r2SCAN run on Si dangling bond (backed by three Si) near the interface of HfO2/nitrided SiO2 on Si(001), 0.5 Å deep in Si, interface 4, bottom Si(001)/SiO2 interface (remark: one site in one model; the same calculation in HSE06 failed its lab check) finished: defect level (0/-1) above E_V of silicon = 0.68 eV
HSE06 run on Si DB backed by three Si atoms near the Si(001)/HfO2 interface, in the silicon, 0.6 Å away from interface 1 with HfO2, top (001) face (remark: one site in one model; a nearby site is lower; a lower state of another sort isn't counted; this method failed its lab check) finished: defect level (+1/0) above E_V of silicon = 0.05 eV, E_C − E_t (+1/0, Si) = 1.08 eV, (+1/0) charge transition level above the a-HfO2 VBM = 2.23 eV, (+1/0) charge transition level below the CBM of amorphous HfO2 = 3.32 eV
HSE06 run on near-interfacial oxygen vacancy in the SiO2/Si(111) system, site in the amorphous SiO2 film, 5.6 Å off interface 2, CN = 2 (Si) (remark: one site in one model; one charge is only metastable; this method missed its lab check) finished: defect level (+2/+1) above E_V of silicon = -0.15 eV, E_C − E_t (+2/+1, Si) = 1.27 eV, (+2/+1) charge transition level above the a-SiO2 VBM = 3.43 eV, (+2/+1) charge transition level below the CBM of amorphous SiO2 = 4.04 eV, defect level (+2/0) above E_V of silicon = -1.25 eV, E_C − E_t (+2/0, Si) = 2.38 eV
r2SCAN run on interstitial H near the Si4O5N2/Si(001) interface, 8.2 Å into the Si from interface 2, bonded to 2 Si at charge +1, bonded to 1 Si at charge -1 (remark: one site in one model; a metastable level in HSE06; the same calculation in HSE06 missed its lab check) finished: defect level (+1/0) above E_V of silicon = 0.59 eV, defect level (0/-1) above E_V of silicon = 0.61 eV
r2SCAN run on near-interfacial nitrogen vacancy in the Si3N4/Si(111) system, site in the amorphous Si3N4 film, 3.6 Å off interface 2, CN = 3 (Si) (remark: one site in one model; one charge is only metastable; the glass itself may hold the carrier; the carrier is trapped on other atoms nearby; not converged with the cell's size; the same calculation in HSE06 missed its lab check) finished: defect level (+3/+2) above E_V of silicon = -0.28 eV
TASK run on an N vacancy near the interface of Si2N2O on Si(001), 0.4 Å into the Si from interface 2, at a site bonded to 3 Si (remark: one site in one model; a metastable level in HSE06; the same calculation in HSE06 missed its lab check) finished: defect level (0/-1) above E_V of silicon = 0.89 eV
HSE06 run on interstitial H near the Al2O3/Si(001) interface, 0.2 Å into the Si from interface 2, the lower (001) face of Si against Al2O3, bonded to 1 O at charge +1, bonded to 1 Si at charge -1 (remark: one site in one model; not converged with the cell's size; its depth differs with its charge; this method missed its lab check) finished: defect level (+1/-1) above E_V of silicon = 0.59 eV, E_C − E_t (+1/-1, Si) = 0.54 eV, (+1/-1) charge transition level above the a-Al2O3 VBM = 4.01 eV, (+1/-1) charge transition level below the CBM of amorphous Al2O3 = 1.42 eV
r2SCAN run on interstitial H near the interface of Hf0.5Zr0.5O2/SiO2 on Si(001), 1.5 Å into the amorphous Hf0.5Zr0.5O2 from interface 3, the second interface of SiO2 with Hf0.5Zr0.5O2, bonded to 1 O at charge +1, bonded to 1 Hf at charge -1 (remark: one site in one model; one charge is only metastable; the same calculation in HSE06 missed its lab check) finished: defect level (+1/0) above E_V of silicon = 1.82 eV, defect level (0/-1) above E_V of silicon = -0.79 eV